Compound & Space group & System & Theory & Remark & Surface energy [J/m2] \\
\hline
Mn2Zr2CGe2 & I4/mmm & (100) surface, 9.5 Å film & MACE-MPA-0 (machine-learned potential) & - & 1.57 \\
As$_{2}$Pt$_{2}$Sr (010) surface & P2$_{1}$/c, no. 14 & 4.5 Å slab & mBEEF & doubtful: it includes the strain energy of another functional's geometry & 0.60 \\